Ge₅Te₄I₂ [Cm, No. 8] was studied in vdW-DF-cx, where its D_calc equals 5.92 g/cc. NaCaTaSe2S2 [Pnma] was studied in r²SCAN+rVV10, where its calculated EP at the smallest direct gap equals 0.46 eV.